First-principles data

glassy Ga₂O₃, O atom (bonded to 3 Ga; 2.83 Å from the defect) at an O vacancy holding two H (charge 0; as two H on metals; the missing O was bonded to 3 Ga; nearest metals Ga at 1.9 Å, Ga at 2.2 Å, Ga at 2.6 Å, Ga at 2.7 Å and Ga at 2.9 Å) by LAK on r²SCAN geometries (remark: such values missed their lab check; a learned potential made the glass) => ¹⁷O quadrupole coupling C_Q (eQV_zz/h) 5.16 MHz
bond-breaking step NH₃* → NH₂* + hydrogen adatom on molybdenum (321) with a preadsorbed N(CH₃)₂ density of 3.6 nm⁻², 1.11 nm² of surface per periodic cell by rev-vdW-DF2 (remark: this method missed its lab check on clean surfaces' barriers) => activation energy from the adsorbed reactant 0.60 eV, reverse reaction barrier with respect to separately adsorbed products 1.95 eV, change in apparent activation energy relative to the clean surface, both measured from the gas phase 0.45 eV
Ga-Zn-O in the amorphous phase (Ga:Zn at. ratio 5:1), Ga atom (neighbours O at 1.92, 1.98, 2.00, 2.01 and 2.06 Å; H at 1.64 Å; nearest metal Ga at 2.74 Å; 1.64 Å from the defect) at interstitial H (charge -1; as H on metal; nearest metals Ga at 1.6 Å, Ga at 1.7 Å, Ga at 2.8 Å, Ga at 3.0 Å and Ga at 3.1 Å) by r2SCAN meta-GGA (remark: such values missed their lab check; a learned potential made the glass; usually not the lowest form at this charge) => ⁷¹Ga quadrupole coupling constant (C_Q) -16.0 MHz, quadrupole asymmetry parameter η 0.47
interstitial O near the a-La₂O₃/a-SiO₂ interface, 2.0 Å into the amorphous SiO2 from interface 1, bonded to 1 La + 1 O + 1 Si at charge 0, bonded to 2 Si at charge -2 by HSE06 hybrid DFT (remark: one site in one model) => net spin magnetic moment in charge state 0 0.00 Bohr magnetons, shortest bond length of the O atom, to O, charge state 0 1.444 Å, intrinsic atomic orbital charge, O atom, q = 0 -0.48 e